Calculations on In₁₂Ga₁₁Si₂P₂₃ (Cm) with r2SCANh yield a net spin moment of 0.0 μB per atom.
Calculations on a KBiO₂(010) slab (C2/c) (against: water) with G0W0 from r2SCAN, with the vacuum from r2SCAN yield an ionization energy (G0W0) of 4.98 eV and an electron affinity from one-shot GW of 1.55 eV.
With r2SCAN+rVV10, we obtain for a K₃SbO(011̄1) slab (P3m1) (remark: perhaps lowered by a distortion) a specific surface energy of 0.2 J m⁻².
Calculations on Mg₈Hg₄Ti₈O₁₁ (R3̄m) with r²SCAN yield a mean atomic volume of 13 A^3/atom.
With r²SCAN, we obtain for the (11-20) surface of W2Mo2C3O2 (R-3m) a specific surface energy of 3.4 J m⁻².
With r²SCAN, we obtain for a LaY₂O₄(131) slab (Cmcm) a specific surface energy of 0.9 J m⁻².
With r²SCAN, we obtain for FeTa2N3 (P63/mmc) a net spin moment of 0.0 μB per atom.
With HSE06, we obtain for CdZnSn₂O₆ (R3̄) a calculated minimum direct band gap of 3.11 eV and a calculated Eg (with SOC) of 3.05 eV.